Simulation summary

crystal, symmetry, system, theory, NQCC of ¹¹⁵In [MHz], EFG asymmetry parameter η, Voronoi atomic spin population ρ [electrons], integrated s spin density inside the atomic PAW sphere [electrons], p-projected spin magnetization within the atom's PAW sphere [electrons]
bixbyite In2O3, Ia-3, "Mo on In's site next to interstitial F, charge +1, spin 1/2, on the In site with 6 O at a mean 2.19 Å, about C1 symmetry, nucleus: In with 6 O at 2.13 to 2.22 Å, 3.42 Å from the atom with the most spin", HSE06, 192, 0.46, 0.005, 0.005, 0.002